Calculated properties

According to SCAN, TlGa3AlSb5 in R3m, No. 160 (remark: doubtful: it includes the strain energy of another functional's geometry) has a ΔH_f of -0.10 eV per atom.